Calculated properties

We ran mBEEF on Cd2Fe3Si (R-3m) (+2.4% biaxial strain in the (0001) plane) and found that its net magnetization is 1.25 μ_B/atom. When MgCdTe2 (R3m) is calculated with MACE-MPA-0 (machine-learned potential), the E$_f$ is -0.69 eV atom⁻¹. When Ruddlesden–Popper Cs$_2$PbCl$_2$I$_2$ is calculated with TPSS (remark: doubtful: it includes the strain energy of another functional's geometry), the E$_f$ is -1.51 eV atom⁻¹. When orthorhombic TaNbCN (Pmm2, no. 25) is calculated with HSE06, the theoretical E$_g$ is 0.00 eV. When LuB (P21/m) is calculated with PET-OMAD-S (machine-learned potential), the Γ-point frequency of the computational cell's topmost phonon branch is 963.1 cm⁻¹. We ran vdW-DF2 on monoclinic Ca$_2$PbBr$_6$ (C2/m, no. 12) and found that its V/N is 36.8 Å^3/atom. When orthorhombic ZrVNb$_2$N$_4$ (Pmm2, no. 25) is calculated with LAK, the mean density of states in a window of roughly ±0.2 eV centred on E$_F$ is 0.448 states/eV per atom. We ran r2SCAN on Ca3Al4Ga2 (P-62m) and found that its E$_f$ is -0.40 eV atom⁻¹. When AgInCl4 (I-4) is calculated with DD-r2SCANH, the theoretical E$_g$ is 5.83 eV. When Sc2RuAl (P4/mmm) (at 1.5 GPa) is calculated with SCAN, the mean density of states in a window of roughly ±0.2 eV centred on E$_F$ is 0.388 states/eV per atom and the Fermi velocity averaged over the Fermi surface is 5.187 10⁵ m/s. We ran GW (G₀W₀@r2SCAN) on hexagonal Ca$_3$NBi (P6$_3$/mmc, no. 194) and found that its theoretical E$_g$ is 0.98 eV. When hexagonal MnAu$_5$ (P-62m, no. 189) (at 3 GPa) is calculated with PBEsol, the mean density of states in a window of roughly ±0.2 eV centred on E$_F$ is 0.433 states/eV per atom, the spin polarization ratio near the Fermi energy is -31.00 % and the maximum local spin moment is 4.052 μB.